Simulation summary

Compound; Method; Remark; Result
Al on Mo's site beside a vacancy of S in free-standing monolayer 2H-MoS2; rev-vdW-DF2; not checked against measurements; formation energy when neutral (from fcc Al, bcc Mo and α-S) 4.71 eV
Te_S + V_S pair on opposite faces of a free-standing 2H-WS2 monolayer; r²SCAN+rVV10; not checked against measurements; formation energy in the 0 charge state from solid Te and α-S 4.58 eV
adjacent Re_Mo–O_Se complex in free-standing monolayer 2H-MoSe2; rev-vdW-DF2; not checked against measurements; formation energy when neutral (from hcp Re, O2 gas, bcc Mo and solid Se) 0.30 eV
substitutional F on the Se site in a freestanding puckered GeSe monolayer; r²SCAN+rVV10; not checked against measurements; ΔH_f(q = 0) vs F2 gas and solid Se -1.44 eV
iron atom replacing zirconium in a free-standing 1T-ZrS2 monolayer; rev-vdW-DF2; not checked against measurements; formation energy when neutral (from bcc Fe and hcp Zr) 5.19 eV
isolated Sb adatom on an unsupported GaSe monolayer; r²SCAN+rVV10; not checked against measurements; E_form of the neutral state, Sb-rich limit (μ_Sb = bulk Sb) 2.59 eV
As adatom on free-standing monolayer 2H-WSe2; r²SCAN+rVV10; "the same atoms are lower as another defect; not checked against measurements"; E_form of the neutral state, As-rich limit (μ_As = bulk As) 2.86 eV
F at the S site of monolayer PdS2 in the pentagonal phase (free-standing); rev-vdW-DF2; "a lower bound, as the guest's own compounds aren't counted; not checked against measurements"; "neutral defect formation energy (S-rich, F from F2 gas) -0.62 eV; neutral defect formation energy (Pd-rich, F from F2 gas) -0.91 eV"
Sb on Se's site in free-standing monolayer 1T-ZrSe2; r²SCAN+rVV10; not checked against measurements; q = 0 formation energy w.r.t. solid Sb and solid Se 2.91 eV
isolated Cr adatom on an unsupported InSe monolayer; r²SCAN+rVV10; not checked against measurements; neutral defect formation energy referenced to bcc Cr 2.34 eV
niobium atom replacing platinum in a free-standing 1T-PtS2 monolayer; hybrid DFT (HSE06); "a hybrid suits the metal reservoir poorly; not checked against measurements"; formation energy when neutral (from bcc Nb and fcc Pt) -1.06 eV
C on N's site beside a vacancy of N in free-standing monolayer h-BN; rev-vdW-DF2; not checked against measurements; formation energy when neutral (from graphite and N2 gas) 9.78 eV
interstitial Zr inside the layer in free-standing monolayer ZrNCl (β); hybrid DFT (HSE06); "the same atoms are lower as another defect; not checked against measurements"; E_f (q = 0) vs. hcp Zr 3.83 eV
substitutional F on the S site in a freestanding puckered SnS monolayer; hybrid DFT (HSE06); "a lower bound, as the guest's own compounds aren't counted; not checked against measurements"; "neutral defect formation energy (Sn-rich, F from F2 gas) -2.03 eV; neutral defect formation energy (S-rich, F from F2 gas) -1.22 eV"
indium atom replacing sulfur in a free-standing 1T-SnS2 monolayer; r²SCAN+rVV10; "the same atoms are lower as another defect; a lower bound, as the guest's own compounds aren't counted; not checked against measurements"; "E_f(q = 0), Sn-rich, μ_In = μ(solid In) 1.58 eV; E_f(q = 0), S-rich, μ_In = μ(solid In) 2.27 eV"
Se on S's site in free-standing monolayer GeS (puckered); hybrid DFT (HSE06); "a lower bound, as the guest's own compounds aren't counted; not checked against measurements"; "E_f(q = 0), Ge-rich, μ_Se = μ(solid Se) -0.33 eV; E_f(q = 0), S-rich, μ_Se = μ(solid Se) 0.11 eV"